DFT results

divanadium nitride (I4_1/amd, tetragonal)
functional: PET-MAD-S 1.6 (machine-learned potential)
Hill-averaged shear modulus GH: 106.2 GPa
modulus of elasticity (Hill average): 277.7 GPa
single-crystal elastic constant C11: 485.2 GPa
single-crystal elastic constant C12: 189.6 GPa
single-crystal elastic constant C13: 120.6 GPa
single-crystal elastic constant C33: 371.6 GPa